{"compound": "MoV₂N₃", "space_group": "R3̄m", "method": "DFT-PBE", "shear modulus [GPa]": 240, "Young's modulus E [GPa]": 582}
{"compound": "Be₂EuP₂", "space_group": "P3̄m1", "method": "DFT-r2SCAN", "shear modulus [GPa]": 60, "Young's modulus E [GPa]": 145}
{"compound": "GaZnKAs₂", "space_group": "P3m1", "method": "DFT-r2SCAN", "shear modulus [GPa]": 27, "Young's modulus E [GPa]": 67}
{"compound": "RhZr₃", "space_group": "I4̄2m", "method": "DFT-r2SCAN", "shear modulus [GPa]": 17, "Young's modulus E [GPa]": 50}
{"compound": "marcasite sodium hyperoxide", "method": "DFT-r2SCAN", "shear modulus [GPa]": 11.3, "Young's modulus E [GPa]": 31}
{"compound": "NpP₂", "space_group": "I4mm", "method": "DFT-r2SCAN", "shear modulus [GPa]": 54, "Young's modulus E [GPa]": 131}
{"compound": "AlLiGeO₄", "space_group": "Imma", "method": "DFT-r2SCAN", "shear modulus [GPa]": 103, "Young's modulus E [GPa]": 255}
{"compound": "AlCuTi", "space_group": "Amm2", "method": "DFT-r2SCAN", "shear modulus [GPa]": 90, "Young's modulus E [GPa]": 219}
{"compound": "orthorhombic thallium monoiodide", "method": "r2SCAN+rVV10", "shear modulus [GPa]": 8, "Young's modulus E [GPa]": 22}
{"compound": "Co₂ZrSi₄", "space_group": "Cmcm", "method": "DFT-PBE", "shear modulus [GPa]": 58, "Young's modulus E [GPa]": 156}
{"compound": "Rh₃TiH", "space_group": "Pm3̄m", "method": "DFT-r2SCAN", "shear modulus [GPa]": 143, "Young's modulus E [GPa]": 361}
{"compound": "Cs2AgAuCl6", "space_group": "I4/mmm", "method": "r2SCAN+rVV10", "shear modulus [GPa]": 12, "Young's modulus E [GPa]": 31}
{"compound": "In₂CoSc", "space_group": "Cmcm", "method": "DFT-r2SCAN", "shear modulus [GPa]": 44, "Young's modulus E [GPa]": 113}
{"compound": "willemite-II trisilicon tetranitride", "space_group": "I4̄3d", "method": "DFT-PBE", "shear modulus [GPa]": 148, "Young's modulus E [GPa]": 372, "lab value": "Si3N4 (phase not stated): Young's modulus 304 GPa (300 K); Si3N4 (β, P63/m): shear modulus 123 GPa"}
{"compound": "MoPdO₄", "space_group": "C2/c", "method": "DFT-r2SCAN", "shear modulus [GPa]": 37, "Young's modulus E [GPa]": 93}
{"compound": "Tl₂KCsF₆", "space_group": "Fm3̄m", "method": "DFT-r2SCAN", "shear modulus [GPa]": 16, "Young's modulus E [GPa]": 43}